{"formula": "a single Pd adatom on one layer of pseudomorphic Pd on Cu(100)", "xc": "r2SCAN+rVV10", "remark": "not checked against measurements; a lower route may have been missed; it may sink or react before it hops; the adatom is partly embedded, or the surface buckles under it; the added element's arrangement is assumed", "ΔE_hop, easy direction [eV]": 0.549}
{"formula": "lone Mg ad-atom on Ir(111)", "xc": "RPBE", "remark": "the same calculation in r2SCAN+rVV10 missed its lab check on barriers", "ΔE_hop, easy direction [eV]": 0.110}